According to r²SCAN, cubic Zn4IrSc [F-43m] has an average Bader charge of Sc of 1.61 e, an average Bader charge of Ir of -1.37 e and an average Bader charge of Zn of -0.06 e.

According to r²SCAN, K2TaF8 [P-1] has a distance between the nearest tantalum and fluorine atoms of 1.90 Å, a NN F–F separation of 1.98 Å and a distance between the nearest potassium and fluorine atoms of 2.60 Å.

According to r²SCAN with spin–orbit coupling, monoclinic C4H14Cl4HgN2 [P21/c] has a spin splitting of the valence band of 0.00 meV, a valence-band spin-splitting coefficient α of 0.00 eV Å, a spin-splitting energy ΔE (CB) of 0.00 meV and a spin-splitting strength α in the conduction band of 0.00 eV Å.

Experiment gives P2O5 (amorphous) an optical gap of 8.6 eV (UV absorption edge). According to HSE, O'-form diphosphorus pentoxide has a calculated smallest direct band-gap energy Eg,dir of 7.44 eV and a calculated Eg (with SOC) of 7.44 eV.

According to r²SCAN+rVV10, Zn3In2S6 [P3m1] has a Pugh's ductility index (B/G) of 2.66, a longitudinal wave velocity of 4.82 km/s, a vt of 2.41 km/s, a mean acoustic wave velocity of 2.71 km/s, a Debye temperature (ΘD) of 291 K and a minimum phonon thermal conductivity of 0.70 W/m-K.

According to r²SCAN+rVV10, triclinic C16H11NO3 [P-1] has an energy spacing of the two uppermost valence bands of 0.03 eV.

According to r²SCAN+rVV10, orthorhombic MgNdCsTe3 [Cmcm] has a hole effective mass along [100] of 0.24 m_0, an effective mass of holes in the b direction of 2.2 m_0 and a hole effective mass along [001] of 3.2 m_0.

Measurements on Mn2AsO5H (Pnnm) find a density of 3.76 g/cm³ (eveite, specific gravity of mineral). At the r²SCAN+U level, orthorhombic Mn2AsO5H [Pnnm] shows a shear modulus μ of 29.7 GPa, an E-modulus of 78.6 GPa, a Poisson ratio (ν) of 0.32, a D_calc of 3.74 g cm⁻³, an incompressibility K of 70.6 GPa and a Ranganathan–Ostoja-Starzewski anisotropy index of 0.74.

According to r²SCAN, orthorhombic Sm3NS3 [Pnma] (remark: 4f levels left out) has a pressure coefficient of the band gap dE_g/dP of -75.9 meV/GPa, a calculated volumetric deformation potential of the energy gap of 4.86 eV, a calculated aV (lowest direct gap) of 4.86 eV and an incompressibility K of 64.0 GPa.

At the r²SCAN level, tetragonal MnAg2AsS4 [I-4] shows an atomic volume of 22.6 Å^3/atom.

At the r²SCAN+U level, cubic Mn4Cu3YbO12 [Im-3] shows a magnetic moment per atom of 0.45 μB per atom.

At the r²SCAN+rVV10 level, orthorhombic NbIBr3 [Immm] shows a hole effective mass along [100] of 2.4 m_0, a hole effective mass along [001] of 8.9 m_0 and an effective mass of holes in the b direction of 17 m_0.

According to r²SCAN+rVV10, rhombohedral ZrIn3Y3Te8 [R-3m] has a distance between the nearest zirconium and tellurium atoms of 2.96 Å, a distance between the nearest yttrium and tellurium atoms of 3.06 Å and a distance between the nearest indium and tellurium atoms of 3.30 Å.

According to r²SCAN, YNi2B2C [I4/mmm] has a DOS(EF) of 0.55 per eV per atom.

According to r²SCAN, V4Mn5Ga [P4/mmm] has a slope of ln(magnetic moment) vs. ln(volume) of 1.37 and an incompressibility K of 89.3 GPa.

According to r²SCAN, ScPdSi [Pnma] has a DOS(EF) of 0.49 per eV per atom.